Simulation summary

Formula & Symmetry & Theory & Result \\
\hline
Sr2Pb3 & P4/mbm & PBEsol+SOC & plasma energy 3.0 eV; root mean square Fermi speed 0.50 ×10⁶ m/s; coupling weighted logarithmic mean phonon energy 5.3 meV; coupling weighted root mean square phonon energy 6.8 meV; lambda times mean square phonon energy 30 meV²; phonon energy below which half of lambda lies 4.8 meV \\
ordered Hf$_{0.5}$Zr$_{0.5}$Al$_{2}$ & F-43m & r²SCAN & plasma energy 1.6 eV; root mean square Fermi speed 0.32 ×10⁶ m/s; states of both spins at Fermi level 0.17 per eV per atom; electron phonon coupling lambda 0.07; transport electron phonon coupling 0.08; phonon energy below which half of the transport coupling lies 20 meV \\